HfO2: monoclinic HfO2 with 2 N and 1 O added, structure f2ef5c | PBEsol | energy referenced to the starting point: -0.50 eV
Si: the Si(001) surface with 3 P and 3 H added, and 2 Si removed, structure 3095c7 | r2SCAN | energy referenced to the starting point: -1.00 eV
SiO2: α-quartz with 1 C, 1 Na and 1 O added, in charge state +1, structure e23f21 | PBEsol | energy referenced to the starting point: -0.20 eV
(0001) surface of ruthenium after addition of 2 C and 2 O (geometry 691966) | PBEsol | energy referenced to the starting point: -0.67 eV
SiC: 4H-SiC with 1 C, 1 N and 1 O added, and 2 Si removed, structure cc1b23 | PBEsol | energy referenced to the starting point: -14.97 eV